{"compound": "gaseous AlH(OMe)", "system": "name: hydrido(methoxo)aluminium", "method": "binary-encounter-Bethe (BEB) theory on Hartree-Fock orbitals with an ωB97M-V threshold", "remark": "not checked against measurements", "σ_max (total electron-impact ionization) [Å²]": 7.89, "E(σ_max) for electron-impact ionization [eV]": 69}
{"compound": "InEt3 adsorbed on bare amorphous InGaZnO4", "system": "coverage 0.86 per nm², reacted: split into InC4H10 (on O) and C2H5 (on In), 1 In-C bond opened", "method": "r²SCAN+rVV10", "remark": "not checked against measurements; one small patch, and a learned potential made the glass; other products may be lower", "adsorption energy of the reacted state relative to the gas-phase molecule (negative if exothermic) [eV]": -2.98}
{"compound": "α-AlF3(01-12) at its fivefold site", "system": "ligand transfer F* + TiCl4 → Cl* + TiFCl3, which hands Cl to a top Al atom (originally bonded to 5 F), 1.92 nm² cell", "method": "rev-vdW-DF2//r²SCAN+rVV10", "remark": "r2SCAN+rVV10 missed its lab check on barriers; a higher saddle may lie on the way; a lower path may exist; the ligand ends on another atom; the saddle may be that of another motion", "overall activation energy with desorption included, taken as the largest climb from any state to a later one [eV]": 1.37}
{"compound": "gas-phase formation of a rearranged OCH2CF3⁺ ion via e⁻ + AlCl2(OCH2CF3) → AlCl2 + OCH2CF3⁺ + 2e⁻", "method": "r²SCAN-D4//ωB97X-D3(BJ)", "remark": "not checked against measurements", "thermodynamic threshold energy at 0 K [eV]": 12.73}
{"compound": "monoclinic HfO2, space group P21/c, with Ga on 12.5% and Ta on 12.5% of cation sites", "system": "fully relaxed, single Hf24Ga4Ta4O64 SQS", "method": "GGA-PBEsol", "remark": "not checked against measurements", "shortest pseudocubic lattice parameter [Å]": 5.056, "intermediate pseudocubic lattice constant [Å]": 5.097, "longest pseudocubic lattice parameter [Å]": 5.274}
{"compound": "amorphous-phase Ga2O3", "system": "O atom (bonded to 3 Ga; 3.51 Å from the defect) at an O vacancy holding two H (charge 0; as two H on metals; the missing O was bonded to 4 Ga; nearest metals Ga at 1.8 Å, Ga at 2.1 Å, Ga at 2.2 Å, Ga at 2.3 Å and Ga at 3.2 Å)", "method": "HSE06 on r²SCAN geometries", "remark": "such values missed their lab check; a learned potential made the glass", "¹⁷O C_Q [MHz]": 7.12}
{"compound": "amorphous In-Zn oxide (In:Zn = 1:5)", "system": "O atom (bonded to 2 In and 2 Zn; 3.14 Å from the defect) at interstitial H (charge -1; as a hydroxyl; nearest metals Zn at 2.4 Å, Zn at 2.5 Å, In at 2.6 Å, Zn at 2.7 Å and In at 2.9 Å)", "method": "LAK on r²SCAN geometries", "remark": "such values missed their lab check; a learned potential made the glass; it may ionize in a larger cell; metals trap two of the electrons, and in HSE06 such forms are almost never as stable as charge +1", "¹⁷O C_Q [MHz]": -2.18}
{"compound": "the reaction BOH* → OH* + B* on Mo(321)", "method": "rev-vdW-DF2", "length of the breaking B-O bond in the transition state [Å]": 2.01, "magnitude of the TS imaginary frequency with the slab atoms held fixed [1/cm]": 316, "Q_ads^TS (Bader, net) [e]": -1.07, "ΔZPE‡ (forward) [eV]": -0.06}
{"compound": "an adlayer of SiH on Si-terminated NbSi2(10-12)", "system": "1.53 nm² cell", "method": "rev-vdW-DF2", "remark": "the surface itself rearranges", "φ (coverage 11.7 nm⁻²) [eV]": 4.50, "mean Bader partial charge summed over each adsorbate, at 11.7 adsorbates per square nanometer [e]": -0.08, "φ (coverage 13.7 nm⁻²) [eV]": 4.36, "mean Bader partial charge summed over each adsorbate, at 13.7 adsorbates per square nanometer [e]": -0.09, "φ (coverage 14.3 nm⁻²) [eV]": 4.37, "mean Bader partial charge summed over each adsorbate, at 14.3 adsorbates per square nanometer [e]": -0.09}
{"compound": "Hf0.5Zr0.5O2:Ba (Pca2₁, 3.12% cation-site substitution, 1.56% of O sites vacant for charge balance)", "system": "(001) film, -3% biaxial strain, Zr16Hf15BaO63 SQS cell, single domain, axis 1 = long axis, axis 3 ∥ P (fluorite reference)", "method": "GGA-PBEsol", "remark": "not checked against measurements", "piezoelectric stress coefficient e31 [C/m²]": -0.58, "piezoelectric stress coefficient e32 [C/m²]": -1.91, "piezoelectric stress coefficient e15 [C/m²]": 0.02, "piezoelectric stress coefficient e24 [C/m²]": 0.83}
{"compound": "Hf9Ni11", "space_group": "No. 87", "system": "geometry optimized at the r²SCAN level", "method": "LAK", "ρλ along the a axis at constant λ [×10⁻¹⁶ Ω m²]": 23.2, "ρλ along the c axis at constant λ [×10⁻¹⁶ Ω m²]": 21.8, "ρλ product (constant mean free path, from the direction-averaged conductivity) [×10⁻¹⁶ Ω m²]": 22.7}
{"compound": "the aqueous cleavage of the Si-O bond of Si(OH)3-OSiH3 (a cluster model of SiO2) by water (helped by acetic acid)", "system": "3 further explicit waters, etchant at 1 mol/L, associative path", "method": "ωB97M-V/SMD//B3LYP-D4", "remark": "this method missed its lab check", "reactant-complex free energy at 25 °C, referenced to the free reactants [kJ mol⁻¹]": 10.2, "Gibbs energy of activation Δ‡G for TS1 measured from the isolated reactants (formation of the Si-O bond, 25 °C) [kJ mol⁻¹]": 58.4, "Gibbs energy change from the separated reactants to the first intermediate (adduct) at 25 °C [kJ mol⁻¹]": 55.6, "Gibbs free energy change from the isolated reactants to the second transition state (hydrogen transfer) at 25 °C [kJ mol⁻¹]": 78.3, "relative free energy at 25 °C of the adduct formed as the second intermediate, with the sum of the isolated reactants set to zero [kJ mol⁻¹]": 77.4, "Int3 adduct free energy vs. free reactants (25 °C) [kJ mol⁻¹]": 69.4}
{"compound": "aqueous hydrolysis of Si(OCH2CH3)3-OCH2CH3 at the Si–O linkage", "system": "associative route in pure H₂O, 3 explicit waters in addition to the reactants", "method": "LC-ωPBE-D3(BJ)/SMD//B3LYP-D4", "remark": "this method missed its lab check", "reactant-complex free energy at 25 °C, referenced to the free reactants [kJ mol⁻¹]": 16.5, "free energy of TS1 with respect to the isolated reactants at 25 °C (Si–O formation with 3 H transfers) [kJ mol⁻¹]": 100.9, "Gibbs energy change from the separated reactants to the first intermediate (adduct) at 25 °C [kJ mol⁻¹]": 57.8, "relative free energy at 25 °C of the adduct formed as the second intermediate, with the sum of the isolated reactants set to zero [kJ mol⁻¹]": 103.1, "ΔG of the product complex vs. separated reactants (25 °C) [kJ mol⁻¹]": 6.0}
{"compound": "rutile (TiO2)", "system": "(V(Ti) + V(O)) complex, charge -2, atom: O with 3 Ti at 1.77 to 2.05 Å, 4.0 Å from the defect", "method": "HSE06 ΔSCF on r²SCAN geometries", "remark": "such values missed their lab check", "O 1s binding energy shift with respect to the pristine bulk [eV]": 0.60}
{"compound": "the reaction AlHF* → AlH* + F* on Al-terminated RuAl(100)", "method": "harmonic transition-state theory on RPBE//rev-vdW-DF2", "log10 of the forward rate constant in s⁻¹ at 200 °C": 7.4, "log10 of the forward rate constant in s⁻¹ at 300 °C": 8.4, "log10 of the forward rate constant in s⁻¹ at 400 °C": 9.1, "log10(k_rev/s⁻¹) at 300 °C, per site at unit coverages": 8.8}
{"compound": "amorphous mixed oxide of indium, gallium and zinc in the atomic proportions 1:3:6", "system": "Ga atom (bonded to 5 O; to 4 O without the defect; 2.81 Å from the defect) at interstitial H (charge -1; as a hydroxyl; nearest metals Zn at 2.4 Å, Zn at 2.5 Å, Ga at 2.8 Å, Ga at 2.9 Å and Zn at 2.9 Å)", "method": "r²SCAN", "remark": "such values missed their lab check; a learned potential made the glass; it may ionize in a larger cell; metals trap two of the electrons, and in HSE06 such forms are almost never as stable as charge +1", "NQCC C_Q for Ga-71 [MHz]": -10.8, "asymmetry ηQ of the quadrupole coupling tensor": 0.62}